DFT results

At the MACE-MPA-0 (machine-learned potential) level, ZrS (P4/nmm) (-1% uniaxial strain along [100]) shows an E(ε) − E(0) of 0.768 meV atom⁻¹ and a uniaxial tensile stress (negative in compression) of -1.342 GPa. According to rev-vdW-DF2, Mn2CrTe6 (C2/m) has an electronic density of states near the Fermi level (within about 0.2 eV) of 0.470 states/eV per atom, a degree of spin polarisation around E_F of 18.72 % and a largest on-site spin moment of 3.042 Bohr magnetons. At the BEEF-vdW level, Ag4Cd2SnGeS8 (Pm) (4.5 GPa) shows a harmonic average of the effective mass of holes over crystal directions of 0.433 m0. At the EAM (force field) level, TiWAl6 (C2/m) (+0.5% uniaxial strain along [100]) (remark: doubtful: it relaxed to a cell whose proportions differ from the given one's by over 8%) shows an E(ε) − E(0) of 0.071 meV atom⁻¹ and a uniaxial tensile stress (negative in compression) of 0.262 GPa.